Computed values

| Formula | Symmetry | Method | Remark | Energy of mixing from ZrRh and ZrRu in the Cmcm structure [meV/atom] |
|---|---|---|---|---|
| Zr2RuRh | Amm2 | r²SCAN | doubtful: the cell and its end members may not have kept one structure | -19.57 |
| Zr4Ru3Rh | Amm2 | r2SCAN+rVV10 | doubtful: the cell and its end members may not have kept one structure | 4.758 |